Computed values

formula & space group & system & method & remark & result \\
\hline
corundum (Al₂O₃) & - & ruthenium-for-aluminum substitution, charge +1, spin 1, about C1 symmetry, nucleus: O with 3 Al at 1.86 to 2.02 Å and 1 Ru at 1.95 Å, 1.95 Å from the atom with the most spin & DFT-HSE06 & the sign means little, as η is near 1 & nuclear quadrupole coupling constant of ¹⁷O 3.82 MHz; EFG asymmetry parameter η 0.93 \\
o-HfO₂ & Pca2₁ & magnesium-for-hafnium substitution, charge -1, spin 1/2, about C1 symmetry, nucleus: O with 3 Hf at 2.02 to 2.21 Å, 2.6 Å from the atom with the most spin & r2SCAN on HSE06 geometries & this charge is never the stable one; the electron may be partly the host's own & nuclear quadrupole coupling constant of ¹⁷O 1.88 MHz; spin-up minus spin-down electron count in the atom's Voronoi cell 0.085 electrons \\
monoclinic ZrO₂ & - & germanium–fluorine defect pair (Ge_Zr–F_O), charge 0, spin 1/2, on the O site with 3 Zr at a mean 2.09 Å, about C1 symmetry, nucleus: O with 1 Ge at 1.92 Å and 2 Zr at 2.09 to 2.11 Å, 1.92 Å from the atom with the most spin & r2SCAN on HSE06 geometries & this charge is never the stable one & nuclear quadrupole coupling constant of ¹⁷O -2.99 MHz; spin-up minus spin-down electron count in the atom's Voronoi cell 0.079 electrons \\
HfZrO₄ & Pc & scandium-for-hafnium substitution, polar orthorhombic phase, Hf and Zr in alternate (001) planes, charge 0, spin 1/2, about C1 symmetry, nucleus: O with 1 Hf at 2.02 Å, 1 Zr at 2.12 Å and 1 Sc at 2.16 Å, 2.69 Å from the atom with the most spin & DD-PBE0 on HSE06 geometries & a lower, rearranged state exists; the sign means little, as η is near 1 & nuclear quadrupole coupling constant of ¹⁷O -0.80 MHz \\